pristine Ru(0001), tricarbonyl(trimethylenemethane)ruthenium adsorbed on a full inhibitor layer of trimethoxy(propyl)silane (bound by Si(nPr)(OMe)3 → SiC6H15O3* + ½ H2; 1.9 per nm²), surface cell area 1.57 nm², p = 10 Pa by transition-state theory on rev-vdW-DF2//r2SCAN+rVV10 (remark: not checked against measurements; with estimated vibrations) -> log10 θ$_{mol}$,eq (fractional, non-reactive) at 250 °C -10.5